DFT results

crystal, space group, system, functional, remark, result
InAlP2, P-4m2, Si on Al's site, DFT-HSE06, a further charge may be stable; this method missed its lab check, "maximum stable charge state, q_max 1 e; minimum stable charge state 0.00 e"
zinc blende SiGe, F-43m, "silicon-site vanadium, an ordered alloy, charge -1, spin 1, about Td symmetry, nucleus: Ge with 3 Si at 2.38 to 2.39 Å and 1 V at 2.47 Å, 2.47 Å from the atom with the most spin, mean of 4 alike", r²SCAN on HSE06 geometries, -, site spin magnetisation (Voronoi-cell integration) -0.037 electrons
HfSiO4, I41/amd, "Ti on Hf's site next to a vacancy of O, charge -1, spin 1/2, about Cs symmetry, nucleus: Hf with 7 O at 2.09 to 2.27 Å, 3.63 Å from the atom with the most spin", DFT-HSE06, -, site spin magnetisation (Voronoi-cell integration) -0.001 electrons
TaN, P-6m2, Zn(Ta) defect, PBEsol on r²SCAN geometries, not checked against measurements, "defect formation energy of dissolved Zn, chemical potentials fixed by bulk Zn and bulk Ta 4.10 eV"
C-type Sc2O3, -, "Mg(Sc)-N(O) complex, charge +1, C1 symmetry, atom: the defect's N, with 1 O, 1 Mg and 2 Sc as neighbours", DFT-r2SCAN, -, maximum eigenvalue of the atom's 3×3 on-site Hessian block (all other atoms frozen) 28.7 eV/Å²; middle eigenvalue of the on-site force-constant matrix with all other atoms held fixed 7.56 eV/Å²; on-site force constant along the softest direction (all other atoms fixed) 5.26 eV/Å²
2H-AlN, -, "Tc(Al) defect, net spin moment: 0 μB for charge 0, 1 μB for charge -1, metastable defect configuration for charge -1", DFT-HSE06, such values missed their lab check, emission FWHM at 0 K for hole capture in charge state -1 0.55 eV
α-cristobalite SiO2(101) with 4.9 single Si-OH groups per nm², -, "reaction O-V(NEtMe)3* → O-V(NEtMe)(NMeCHMe)* + HNEtMe (hydrogen transfer between ligands; following O-H* + V(NEtMe)4 → O-V(NEtMe)3* + HNEtMe; the grafted V is bonded to one O of the surface), periodic surface cell, 1.63 nm²", r²SCAN+rVV10, -, bond distance of the new V-C bond in the product state 2.04 angstrom
HfZrO4, Pc, "La(Hf)-Vac(O) complex, polar orthorhombic phase, alternating Hf/Zr (001) layers, charge state -3, O site coordinated by 2 Hf (2.04–2.13 Å) and 1 Zr (2.17 Å)", DFT-r2SCAN, such values missed their lab check, "initial-state O 1s BE shift vs. pristine bulk (one atom at 3.1 Å from the defect center, lower-valued of 2 distinct environments there) -0.71 eV; initial-state chemical shift of the oxygen 1s binding energy, referenced to the perfect lattice, for the atom with the higher value of 2 distinct kinds lying 3.1 Å from the centre of the defect -0.40 eV; initial-state chemical shift of the oxygen 1s binding energy for one atom 3.3 Å from the centre of the defect, referenced to the perfect lattice -0.55 eV; initial-state chemical shift of the oxygen 1s binding energy for one atom 3.4 Å from the centre of the defect, referenced to the perfect lattice -0.64 eV; initial-state chemical shift of the oxygen 1s binding energy for one atom 3.5 Å from the centre of the defect, referenced to the perfect lattice -0.23 eV; initial-state chemical shift of the oxygen 1s binding energy for one atom 3.6 Å from the centre of the defect, referenced to the perfect lattice -0.45 eV"
dissociation of adsorbed Mo(NH2)(CO)4 into adsorbed Mo(NH)(CO)4 and H on Mo/N-terminated β-Mo2N(001), -, -, harmonic transition-state theory on r²SCAN+rVV10//rev-vdW-DF2, "the same calculation in rev-vdW-DF2 missed its lab check on barriers; the barrier may be far too high, as the path may not begin at the reactant's lowest pose", "log10 of the reverse rate constant in s⁻¹ at 300 °C, per site at unit coverages 1.6"
amorphous Ga-Zn-O with Ga:Zn = 1:1, -, "Ga atom (with a share of the trapped electrons; neighbours O at 1.87, 1.89 and 1.96 Å; nearest metal Zn at 2.37 Å; 2.72 Å from the defect) at an O vacancy holding one H (charge -1; as H on metal; the missing O was bonded to 1 Ga and 2 Zn; nearest metals Zn at 1.5 Å, Zn at 2.1 Å, Ga at 2.7 Å, Ga at 2.9 Å and Ga at 3.4 Å)", DFT-r2SCAN, "such values missed their lab check; a learned potential made the glass; metals trap two of the electrons; the sign means little, as η is near 1", ⁷¹Ga C_Q 23.9 MHz; asymmetry η_Q of the quadrupole coupling tensor 0.97
Ni on the Al site at the (112)[1-10] symmetric tilt grain boundary of θ-CuAl2, -, with 1.21 solute atoms per square nanometre, DFT-r2SCAN, may include another fault beside the boundary; a lower structure may exist, shortest Ni-Al contact 2.32 angstrom; shortest Ni-Cu contact 2.49 angstrom; additional expansion perpendicular to the boundary plane vs. the clean boundary 0.02 angstrom
"p(2×2)-O/Ir(111) (0.25 ML, fcc hollow)", -, "Si atom (in C4H11NSi; bonded to H and N, and to O and Ir of the surface) of reacted SiH3(NEt2) (split into C4H11NSi (on Ir and O), OH (with O from the slab, with no bond to the surface) and H (on Ir)), 0.98 nm⁻² coverage", RPBE ΔSCF on r²SCAN+rVV10 geometries, not checked against measurements; other products may be lower, "core-level Si 2p3/2 binding-energy shift (relative to Si bonded to 3 H and N in gaseous SiH3(NEt2), after adding the adsorbate-free surface's work function) -0.82 eV"